First-principles data

Nb on Hf's site in a stack of monoclinic HfO2(010) between TiN(001) electrodes, 3.1 Å from the electrode's outer plane at interface 1, in the monoclinic HfO2, at a site bonded to 7 O, 9.4×10¹³ per cm² / DFT-PBEsol (remark: one site in one model; includes another atom's leaving its site; includes a wider rearrangement of the stack; not checked against measurements) / formation energy at the electrode's Fermi level (against bcc Nb and hcp Hf): 3.07 eV